Simulation summary

According to r2SCAN+rVV10, a freestanding (011)-oriented monoclinic HfO$_2$ (P21/c) thin film with a thickness of 8 cation layers (double-sided NH$_3$ adsorption, 3 per side per 37 Å² cell) (remark: not checked against measurements; sensitive to the arrangement of H) has a change from the bulk in the spacing between cation layers 7 and 8 (counted from the face with the higher vacuum level) of -2.6 %. At the r2SCAN+rVV10 level, a free-standing (011) film of 8 cation layers cut from polar orthorhombic (Pca21) Hf0.5Zr0.5O2 (polar axis c, Hf and Zr in alternate planes, at -1.5% biaxial strain, with 1 × (OH⁻ added on the positive face and H⁺ added on the negative face) per 36 Å² cell) (remark: not checked against measurements) shows a change from the bulk in the spacing between cation layers 7 and 8 (counted from the polarization's positive face) of -8.2 %.